Calculated properties

Heusler GaNi<sub>2</sub>Nb [Fm-3m, #225]
functional: HSE12s
density of states within about 0.2 eV of the Fermi level: 0.350 states/eV per atom
mean Fermi velocity: 5.162 10⁵ m/s

Ta-Nb-Ir compound Ta<sub>2</sub>NbIr [Fm-3m, #225]
functional: LDA
density of states within about 0.2 eV of the Fermi level: 0.444 states/eV per atom
mean Fermi velocity: 3.691 10⁵ m/s

Ba-La-Hg compound BaLa<sub>2</sub>Hg<sub>3</sub> [P4/mmm, #123]
functional: r²SCAN
density of states within about 0.2 eV of the Fermi level: 0.929 states/eV per atom

Ti-Ta-Mo compound Ti<sub>2</sub>TaMo<sub>3</sub> [Cmmm, #65]
functional: revTPSS
density of states within about 0.2 eV of the Fermi level: 1.502 states/eV per atom